DD-RSH-CAM run on tetragonal perovskite PTO, Ge atom occupying a Ti lattice site (GeTi) (remark: this charge state isn't settled) finished: nearest-neighbor Ge-O distance (charge state +2) = 1.76 Å, Ge dopant offset from the lattice site at q = +2 = 0.12 Å, nearest-neighbor Ge-O distance (charge state 0) = 1.73 Å, Ge dopant offset from the lattice site at q = 0 = 0.04 Å, nearest-neighbor Ge-O distance (charge state -2) = 1.82 Å, Ge dopant offset from the lattice site at q = -2 = 0.22 Å
DD-RSH-CAM run on PZT 50/50 (R3m, #160), Ge atom occupying a Ti lattice site (GeTi) (remark: this charge state isn't settled) finished: nearest-neighbor Ge-O distance (charge state +2) = 1.76 Å, Ge dopant offset from the lattice site at q = +2 = 0.50 Å, nearest-neighbor Ge-O distance (charge state 0) = 1.87 Å, Ge dopant offset from the lattice site at q = 0 = 0.09 Å, nearest-neighbor Ge-O distance (charge state -2) = 1.87 Å, Ge dopant offset from the lattice site at q = -2 = 0.41 Å
DD-RSH-CAM run on HZO (P21, #4), Ge atom occupying a Hf lattice site (GeHf), an ordered alloy finished: nearest-neighbor Ge-O distance (charge state +2) = 1.81 Å, Ge dopant offset from the lattice site at q = +2 = 0.36 Å, nearest-neighbor Ge-O distance (charge state 0) = 1.85 Å, Ge dopant offset from the lattice site at q = 0 = 0.24 Å, nearest-neighbor Ge-O distance (charge state -2) = 1.92 Å, Ge dopant offset from the lattice site at q = -2 = 0.32 Å
r2SCAN run on t-zirconium dioxide, Ge atom occupying a Zr lattice site (GeZr) (remark: this charge state isn't settled) finished: nearest-neighbor Ge-O distance (charge state +4) = 1.82 Å, Ge dopant offset from the lattice site at q = +4 = 0.05 Å, nearest-neighbor Ge-O distance (charge state +2) = 1.81 Å, Ge dopant offset from the lattice site at q = +2 = 0.05 Å
r2SCAN run on trigonal LN, Ge atom occupying a Nb lattice site (GeNb) (remark: this charge state isn't settled) finished: nearest-neighbor Ge-O distance (charge state -3) = 1.99 Å, Ge dopant offset from the lattice site at q = -3 = 0.01 Å